Simulation summary

SCAN predicts that Pb substituting for Al (site 2 of 2) in ScAlN2 [C2/m] (1 in 6) (remark: doubtful: it includes the strain energy of another functional's geometry) has a substitution energy of 6.81 eV.